Calculated properties

The vacancy-Al pair (Va(Ga)–Al(Ga)) in hexagonal gallium(III) nitride (charge -3, C1 symmetry, local vibrational mode: the 5th highest of 5 found about its light atoms, in a phonon gap) was studied in r²SCAN, where its proportion of the vibrational mode's kinetic energy localised on the aluminum of the defect equals 0.50, its mode kinetic energy fraction on N at 1.91 Å from the defect's Al equals 0.07, its fractional contribution to the mode kinetic energy from a Ga atom in the neighbourhood of the defect equals 0.06, its mode kinetic energy fraction on N at 1.92 Å from the defect's Al equals 0.04, its mode kinetic energy fraction on N at 1.79 Å from the defect's Al equals 0.04 and its angle between the c axis and the displacement of the defect Al atom equals 28 °.